DFT results

## YSc4AlIn2N8 [Pm]
SevenNet-l3i5 (machine-learned potential) results
ΔH_f: -1.20 eV per atom

## Hf4Te7Se, ultrathin sheet
LDA results
remark: doubtful: it includes the strain energy of another functional's geometry
ΔH_f: -0.78 eV per atom

## TaTiCo6Al4 [No. 25]
MACE-MPA-0 (machine-learned potential) results
ΔH_f: -0.51 eV per atom

## BiSb3Te6 [No. 8], ultrathin sheet, 1 ML
PBE+D4 results
remark: doubtful: it includes the strain energy of another functional's geometry
ΔH_f: -0.07 eV per atom

## beta-LiAl
r2SCAN+D3(BJ) results
ΔH_f: -0.21 eV per atom
experimental value: formation enthalpy = -13 kcal/mol (298 K)

## YScTa2O8 [No. 1]
MACE-MPA-0 (machine-learned potential) results
ΔH_f: -3.33 eV per atom

## Ga4Al4Si3GeO20 [No. 1]
MACE-MPA-0 (machine-learned potential) results
ΔH_f: -2.62 eV per atom

## Bi2Sb2SeTe5 [No. 6]
PET-OMAD-S (machine-learned potential) results
remark: doubtful: it includes the strain energy of another functional's geometry
ΔH_f: -0.20 eV per atom

## Ag2CdSn [No. 11]
PBE results
ΔH_f: 0.01 eV per atom

## W2MoSi6 [No. 21]
r2SCAN results
remark: doubtful: it includes the strain energy of another functional's geometry
ΔH_f: -0.31 eV per atom

## SnGeSe2 [No. 36]
r2SCAN results
ΔH_f: -0.27 eV per atom

## 2H-InAs
PET-MAD-S 1.6 (machine-learned potential) results
ΔH_f: -0.37 eV per atom
experimental value: InAs (F-43m): formation enthalpy = -58.6 kJ/mol (298 K)